First-principles data

[PBE] Pb6W2O10Br3Cl (Amm2): hole effective mass (harmonic mean over directions) = 0.973 m₀
[rev-vdW-DF2] In (Pm-3m): density of states N(E) averaged over approximately EF ± 0.2 eV = 0.565 states/eV per atom, average Fermi velocity = 12.96 10⁵ m/s
[PBE+D3(BJ)] WMo3S4Se4 (Cm), uniaxial strain ∥ [001]: +3%: hole effective mass (harmonic mean over directions) = 0.748 m₀, ΔE vs. the undeformed cell = 9.560 meV/atom, tension-positive uniaxial stress = 5.372 GPa
[PBE] FeNi3B2 (Fmm2), (100)-plane biaxial strain: +1.5%, cell clamped out of plane: density of states N(E) averaged over approximately EF ± 0.2 eV = 0.821 states/eV per atom, spin polarization P close to the Fermi level = -30.87 %, maximum atom-resolved spin moment = 2.037 Bohr magnetons, ΔE vs. the undeformed cell = 6.723 meV/atom, mean in-plane stress (negative in compression) = 7.744 GPa
[LDA] spinel Mg2VO4 (remark: without LO-TO splitting): highest phonon wavenumber at q = 0 (without LO–TO splitting) = 780 cm⁻¹
[LDA] cubic BaTiO3, uniaxial strain ∥ [111]: +1.5%: calculated direct gap Eg,dir = 1.791 eV [expt.: unstrained BaTiO3 (Pm-3m): band gap = 3.41 eV (thermal gap from high-temperature equilibrium conductivity (above 600 C), conductivity minimum vs PO2)]
[PBE+D3(BJ)] ZrTiS2Se2 (Pm), (100)-plane biaxial strain: +2.4%: calculated band gap = 0.00 eV
[PBE] delafossite AgAlO2 (R-3m), -3.6% uniaxial strain along [0001]: ΔE vs. the undeformed cell = 21.25 meV/atom, tension-positive uniaxial stress = -16.93 GPa
[r2SCAN] ordered PbS0.5Se0.5 (R3m): conduction-band effective mass = 0.48 m₀
[r2SCAN] Hf3ZrO8 (I-42m): a = 5.067 angstrom, c lattice constant = 10.42 angstrom, volumetric mass density = 9.370 g cm⁻³, avg. NN distance rNN = 2.060 angstrom
[SevenNet-l3i5 (machine-learned potential)] SnGeSiO6 (P2): wavenumber of the lowest-lying optical phonon at the Brillouin zone centre (negative if imaginary) = -96.94 cm⁻¹
[r2SCAN] VSeTe (P-3m1), ordered P-3m1 structure with 25% unlike-atom pairs: magnetic moment = 0.31 μB per atom
[r2SCAN] Ge2SbGaTe5 (P3m1), (0001)-plane biaxial strain: +1%, cell clamped out of plane: density of states N(E) averaged over approximately EF ± 0.2 eV = 0.231 states/eV per atom
[MACE-MPA-0 (machine-learned potential)] RuCoPt2Si8 (P4mm): elastic constant C44 = 15.13 GPa
[GFN1-xTB (tight binding)] ordered W0.5Mo0.5Se2, two-dimensional structure, in-plane εxx = εyy = +1.6%: conduction-band effective mass = 0.53 m₀
[optB88-vdW] SiGe2C (P-4m2): volume per atom = 17.1 Å3/atom
[CHGNet 0.3.0 (machine-learned potential)] B2 CoFe (Pm-3m), uniaxial strain ∥ [110]: -3%: wavenumber of the lowest-lying optical phonon at the Brillouin zone centre (negative if imaginary) = 143.6 cm⁻¹
[PBEsol] Hf5N5O2 (C2/m), uniaxial strain ∥ [010]: -1.5%: volume per atom = 11.2 Å3/atom
[PBE] Cd2AsBr (P3m1), (0001)-plane biaxial strain: +1% (remark: without LO-TO splitting): highest phonon wavenumber at q = 0 (without LO–TO splitting) = 202 cm⁻¹
[PBEsol] ordered Hg0.5Zn0.5Se (P3m1): a = 4.142 angstrom, c lattice constant = 6.881 angstrom, volumetric mass density = 6.885 g cm⁻³, avg. NN distance rNN = 2.501 angstrom
[PBE] CrRuAs2 (Pmc2_1), at the lattice parameters of CrFeAs2: magnetic moment = 0.47 μB per atom
[PBEsol] Cs2CdSeSO6 (R-3m), R-3m order with 0% unlike pairs: formation energy from the elements = -1.48 eV/atom
[PBEsol] ordered Ga0.5Al0.5P (P-4m2) (remark: without LO-TO splitting): highest phonon wavenumber at q = 0 (without LO–TO splitting) = 434 cm⁻¹
[PBEsol] 4H-ZnSe, (0001)-plane biaxial strain: +3.6%: a = 4.127 angstrom, c lattice constant = 12.77 angstrom, volumetric mass density = 5.093 g cm⁻³, avg. NN distance rNN = 2.451 angstrom, shortest Se nearest-neighbour distance = 2.447 angstrom, d_max from Se to its first coordination shell = 2.496 angstrom [expt.: unstrained ZnSe (F-43m): density = 5.27 g/cm³ (Irtran 4)]